amorphous indium gallium zinc oxide with an atomic ratio of In:Ga:Zn = 10:1:1, O atom (of a hydroxyl; neighbours In at 2.16 Å (which has 5 O), In at 2.29 Å (6 O), In at 2.46 Å (6 O); H at 0.972 Å; 0.97 Å from the defect) at interstitial H (charge +1; as a hydroxyl; nearest metals In at 2.7 Å, In at 2.7 Å, In at 2.7 Å, In at 3.2 Å and In at 3.2 Å) | LAK ΔSCF on r2SCAN geometries (remark: a learned potential made the glass; the structure isn't a minimum in HSE06; without the cell's charged background, about 0.2 eV higher per unit of positive charge) | O 1s core-level shift (CLS) from the mean O binding energy in the pristine film: 1.76 eV
a-Al₂O₃/a-SiO₂ stack, O atom (bonded to 1 H at 0.96 Å and 1 Si at 1.61 Å with an angle of 117°; bonded to the added H; 1.8 Å into the amorphous SiO2 from the interface) at interstitial H (charge +1; 2.3 Å into the amorphous SiO2 from the interface) in a stack | HSE06 ΔSCF (remark: atoms' shifts narrowly missed their lab check; one small model of the interface; includes a wider rearrangement of the stack; includes this model's interface dipole) | O 1s core-level shift with respect to the mean binding energy in the interior of a-Al₂O₃ without the defect: 0.93 eV